Compound & Space group & System & Method & Remark & Result \\
\hline
Al2InGaO6 & R3 & at 6 GPa & LAK & - & hole mass (harmonic mean over directions) 1.915 m_e \\
BaPbZr₂O₆ & Pmm2 & +3% axial strain along [001] at fixed cross-section & vdW-DF & doubtful & hole mass (harmonic mean over directions) 1.892 m_e \\
Ba₂Bi₂O₂Se₃ & C2/m & -0.75% [010] uniaxial strain & DFT (PBE) & - & hole mass (harmonic mean over directions) 0.523 m_e \\
ordered Al₀.₂₅In₀.₇₅N & P4̄3m & - & DFT (PBE) & doubtful & hole mass (harmonic mean over directions) 0.960 m_e \\
Rb₂PtC₂ & P3̄m1 & - & DFT (PBEsol) & doubtful & hole mass (harmonic mean over directions) 0.395 m_e \\
CsO (caesium peroxide) & Immm & - & DFT (r2SCAN) & - & hole mass (harmonic mean over directions) 1.723 m_e \\
orthorhombic magnesium germanium nitride & - & - & PBEsol+D3 & - & hole mass (harmonic mean over directions) 0.567 m_e \\
manganese metagermanate ilmenite & - & -1% [0001] uniaxial strain & DFT (PBEsol) & doubtful & hole mass (harmonic mean over directions) 2.349 m_e \\
AlB2N3 & P63/mmc & - & DFT (PBEsol) & doubtful & hole mass (harmonic mean over directions) 2.254 m_e \\
GaAl₅PSb₄As & Pm & +1.5% (100) biaxial strain & DFT (PBE) & - & hole mass (harmonic mean over directions) 0.141 m_e; energy relative to the unstrained cell 4.221 meV/atom; mean in-plane stress, positive in tension 1.640 GPa \\
ordered Sc₀.₅Al₀.₂₅In₀.₂₅N & Pmm2 & -1.6% (001) biaxial strain & DFT (PBEsol) & - & hole mass (harmonic mean over directions) 0.583 m_e; energy relative to the unstrained cell 8.492 meV/atom; mean in-plane stress, positive in tension -7.715 GPa \\
HfTi₂SiO₈ & Pm & +3% [010] uniaxial strain & DFT (PBEsol) & - & hole mass (harmonic mean over directions) 1.720 m_e; energy relative to the unstrained cell 9.932 meV/atom; uniaxial stress, positive in tension 10.26 GPa \\
ordered W₀.₅Mo₀.₅Te₂ & - & sheet, under an in-plane biaxial strain of +0.8% & DFT (r2SCAN) & - & hole mass (harmonic mean over directions) 0.476 m_e; energy relative to the unstrained cell 1.427 meV/atom; mean in-plane stress, positive in tension 0.848 N/m \\
K₄AgAuBi₂ & C2/m & - & DFT (PBE) & - & hole mass (harmonic mean over directions) 1.152 m_e \\
ordered Al₀.₅Ga₁.₅O₃ & R3 & -1.6% (101̄0) biaxial strain & PBE+D3 & doubtful & hole mass (harmonic mean over directions) 1.528 m_e \\
chalcopyrite BeSiN2 & I-42d & +0.8% uniaxial strain along [001] & DFT (PBE) & doubtful & hole mass (harmonic mean over directions) 0.686 m_e \\
HfSiO4 & P2 & - & DFT (PBEsol) & doubtful & hole mass (harmonic mean over directions) 2.215 m_e \\
Ba3ZrTi2O9 & Amm2 & - & DFT (r2SCAN) & doubtful & hole mass (harmonic mean over directions) 1.453 m_e \\
ordered Ca₀.₅Sr₀.₅TiO₃ & P4mm & - & DFT (PBE) & doubtful & hole mass (harmonic mean over directions) 1.458 m_e \\
corundum-type indium sesquioxide & R3̄c & ε_biax = +3.6% in the (0001) plane, all other strains zero & DFT (PBE) & - & hole mass (harmonic mean over directions) 2.772 m_e; energy relative to the unstrained cell 36.91 meV/atom; mean in-plane stress, positive in tension 11.75 GPa \\
Ga₂Al₂SnO₈ & C2/m & +2% [001] uniaxial strain & DFT (PBE) & - & hole mass (harmonic mean over directions) 2.753 m_e; energy relative to the unstrained cell 3.028 meV/atom; uniaxial stress, positive in tension 4.440 GPa \\
ordered Sn₀.₂₅Ge₀.₂₅Si₀.₅O₂ & Pm & +2.4% axial strain along [001] at fixed cross-section & DFT (PBEsol) & - & hole mass (harmonic mean over directions) 1.481 m_e; energy relative to the unstrained cell 5.284 meV/atom; uniaxial stress, positive in tension 7.831 GPa \\
SrC₂N₂S₂ & C2/c & -1% (001) biaxial strain & DFT (r2SCAN) & doubtful & hole mass (harmonic mean over directions) 1.810 m_e \\
ordered Hf₀.₂₅Ti₀.₇₅O₂ & Cmmm & - & DFT (r2SCAN) & - & hole mass (harmonic mean over directions) 2.267 m_e \\
PbCdSSe & P3m1 & - & DFT (PBEsol) & - & hole mass (harmonic mean over directions) 0.485 m_e \\
ordered LiTa₀.₅Nb₀.₅O₃ & R3̄ & -3.6% [0001] uniaxial strain & rSCAN & - & hole mass (harmonic mean over directions) 0.807 m_e \\
Sb2Se2Te & - & sheet, -0.8% biaxial strain in its plane & PBE+D3(BJ) & - & hole mass (harmonic mean over directions) 0.395 m_e \\
Mg4GeSiO8 & P3m1 & +0.8% uniaxial strain along [0001] & DFT (PBEsol) & - & hole mass (harmonic mean over directions) 3.680 m_e; energy relative to the unstrained cell 0.593 meV/atom; uniaxial stress, positive in tension 2.403 GPa \\
ordered Ge₀.₅Si₂.₅N₄ & Pm & +1.2% (010) biaxial strain & GFN1-xTB (tight binding) & - & hole mass (harmonic mean over directions) 1.898 m_e; energy relative to the unstrained cell 3.935 meV/atom; mean in-plane stress, positive in tension 4.483 GPa \\
ordered W₀.₇₅Mo₀.₂₅S₂ & Imm2 & - & optB88-vdW & - & hole mass (harmonic mean over directions) 0.713 m_e \\
ordered Mg₀.₂₅Cd₀.₅Hg₀.₂₅Te & Cm & - & PBE+D3(BJ) & - & hole mass (harmonic mean over directions) 0.174 m_e \\
ScIn₃O₆ & P3̄m1 & - & DFT-LDA & doubtful & hole mass (harmonic mean over directions) 2.380 m_e \\